| Crystal | Symmetry | Functional | Lowest optical phonon frequency at Γ (imaginary shown as negative) [cm^-1] | Mean κ_lat (T = 300 K) [W/mK] | Lattice thermal conductivity perpendicular to the c axis at 300 K [W/mK] | c-axis lattice thermal conductivity at 300 K [W/mK] | κl,avg (300 K, no isotope scattering) [W/mK] |
|---|---|---|---|---|---|---|---|
| hexagonal Ga3AsSb2 | No. 186 | r²SCAN | 31.72 | 19.14 | 21.55 | 14.33 | 19.54 |